First-principles data

* hexagonal ScSe (scandium monoselenide) (space group No. 194): PBEsol formation energy -1.7 eV/atom
* KNiO2 (space group P-3m1): r²SCAN+U formation energy -1.1 eV/atom
* NaW2SbO8 (space group P1): r²SCAN+rVV10 formation energy -2.1 eV/atom
* orthorhombic BeGa<sub>2</sub>O<sub>4</sub> (space group No. 62): r²SCAN formation energy -2.3 eV/atom
* orthorhombic BaLaThCu<sub>3</sub>Sb<sub>4</sub> (space group No. 24): r²SCAN+rVV10 formation energy -0.8 eV/atom
* NaCl-type tin(II) selenide: r²SCAN+rVV10 formation energy -0.4 eV/atom; vs experiment: SnSe (Pnma): formation enthalpy -92 kJ/mol, or -0.477 eV/atom (298 K)
* rhombohedral TiTaNb<sub>2</sub>C<sub>2</sub>N<sub>2</sub> (space group No. 166): r²SCAN formation energy -1.0 eV/atom
* tetragonal MgIn<sub>4</sub>N<sub>5</sub> (space group No. 82): r²SCAN+rVV10 formation energy -0.1 eV/atom
* monoclinic Ni<sub>3</sub>PtSi<sub>4</sub> (space group No. 11): r²SCAN formation energy -0.5 eV/atom
* Sr2LaY2Se4I2 (space group I4mm): r²SCAN+rVV10 formation energy -2.0 eV/atom
* GaNaTe2 (space group I4/mcm): r²SCAN+rVV10 formation energy -0.7 eV/atom
* orthorhombic CaPb<sub>5</sub> (space group No. 65): r²SCAN formation energy -0.2 eV/atom
* monoclinic Ag<sub>2</sub>HgO<sub>2</sub> (space group No. 12): r²SCAN+rVV10 formation energy -0.2 eV/atom
* rhombohedral Sc<sub>8</sub>C<sub>3</sub>P<sub>4</sub> (space group No. 166): r²SCAN formation energy -1.0 eV/atom
* Gd4Ti3O12 (space group P-1): r²SCAN formation energy -3.6 eV/atom
* tetragonal SiTe<sub>4</sub> (space group No. 81): r²SCAN+rVV10 formation energy 0.1 eV/atom